* La2CuTiO6 [P21/c]: DFT (r2SCAN) mean discharge potential against lithium with a lower cut-off of 0.05 V 0.93 V, Li storage capacity down to 0.05 V 331 mAh/g, volume change on Li uptake down to 0.05 V 48 %
* orthorhombic NpTiO5 (neptunium titanium oxide) [P2221, #17]: r²SCAN+rVV10 mean discharge potential against lithium with a lower cut-off of 0.05 V 0.89 V, Li storage capacity down to 0.05 V 686 mAh/g, volume change on Li uptake down to 0.05 V 60 %
* PaUO5 [Ima2]: r²SCAN+rVV10 mean discharge potential against lithium with a lower cut-off of 0.05 V 0.43 V, Li storage capacity down to 0.05 V 488 mAh/g, volume change on Li uptake down to 0.05 V 92 %
* orthorhombic ScPuS3 (scandium plutonium sulfide) [Pnma, #62]: r²SCAN+rVV10 mean discharge potential against lithium with a lower cut-off of 0.05 V 0.45 V, Li storage capacity down to 0.05 V 417 mAh/g, volume change on Li uptake down to 0.05 V 71 %
* triclinic Zr2MoO6 (zirconium molybdenum oxide) [P-1, #2]: r²SCAN+rVV10 mean discharge potential against lithium with a lower cut-off of 0.05 V 1.17 V, Li storage capacity down to 0.05 V 430 mAh/g, volume change on Li uptake down to 0.05 V 46 %
* monoclinic Ti2VS4 (titanium vanadium sulfide) [C2/m, #12]: r²SCAN+D4 mean discharge potential against lithium with a lower cut-off of 0.05 V 0.88 V, Li storage capacity down to 0.05 V 780 mAh/g, volume change on Li uptake down to 0.05 V 95 %
* orthorhombic ScUS3 (scandium uranium sulfide) [Cmcm, #63]: r²SCAN+rVV10 mean discharge potential against lithium with a lower cut-off of 0.05 V 0.52 V, Li storage capacity down to 0.05 V 424 mAh/g, volume change on Li uptake down to 0.05 V 73 %
* trigonal FeTi3S6 (iron titanium sulfide) [P-31c, #163]: DFT (r2SCAN) mean discharge potential against lithium with a lower cut-off of 0.05 V 1.14 V, Li storage capacity down to 0.05 V 821 mAh/g, volume change on Li uptake down to 0.05 V 91 %
* monoclinic YSc3S6 (yttrium scandium sulfide) [C2/m, #12]: DFT (r2SCAN) mean discharge potential against lithium with a lower cut-off of 0.05 V 0.46 V, Li storage capacity down to 0.05 V 644 mAh/g, volume change on Li uptake down to 0.05 V 52 %
* orthorhombic TiNbO4 (titanium niobium oxide) [Cmmm, #65]: DFT (r2SCAN) mean discharge potential against lithium with a lower cut-off of 0.05 V 0.75 V, Li storage capacity down to 0.05 V 960 mAh/g, volume change on Li uptake down to 0.05 V 85 %
* PbV2O6 [C2/m]: r²SCAN+rVV10 mean discharge potential against lithium with a lower cut-off of 0.05 V 1.06 V, Li storage capacity down to 0.05 V 1042 mAh/g, volume change on Li uptake down to 0.05 V 111 %
* inverse trirutile Cr2WO6 [P42/mnm]: DFT (r2SCAN) mean discharge potential against lithium with a lower cut-off of 0.05 V 1.18 V, Li storage capacity down to 0.05 V 838 mAh/g, volume change on Li uptake down to 0.05 V 99 %